DFT results

Calculations on Fe₈O₉ (space group P1̄, No. 2) with r²SCAN+U yield a net magnetisation per magnetic atom with non-collinear spins allowed of 0.00 μB.
Calculations on Mn₅O₈ (space group C2/m, No. 12) with r²SCAN+U yield a net magnetisation per magnetic atom with non-collinear spins allowed of 0.00 μB.
With r²SCAN+U, we obtain for double perovskite Ba2MnMoO6 (space group Fm-3m) a net magnetisation per magnetic atom with non-collinear spins allowed of 0.00 μB.
Calculations on NaLiFe2Si4O12 (space group C2) with r²SCAN+U yield a net magnetisation per magnetic atom with non-collinear spins allowed of 0.00 μB.
With r²SCAN+U, we obtain for SrFe₂O₄ (space group P2₁/c, No. 14) a net magnetisation per magnetic atom with non-collinear spins allowed of 0.00 μB.
With r²SCAN+U, we obtain for Li₄Fe₇O₁₂ (space group P2₁, No. 4) a net magnetisation per magnetic atom with non-collinear spins allowed of 0.00 μB.